Simulation summary

Q: What does RPBE on r2SCAN geometries give for an extra Be atom in amorphous Cu50Ta50 (relaxed from the largest voids, mean over sites) (remark: the same calculation in r2SCAN missed its lab check; a learned potential made the glass; single hops understate the barrier to diffusion)?
A: The barrier of the easiest single hop is 0.65 eV.

Task: estimate the DFT (r2SCAN) result for an extra P atom in amorphous Cu50Ta50 (relaxed from the largest voids, mean over sites) (remark: this method missed its lab check; a learned potential made the glass; some hops end in hardly any well; other atoms move most in some hops; single hops understate the barrier to diffusion).
Answer: barrier of the easiest single hop 0.88 eV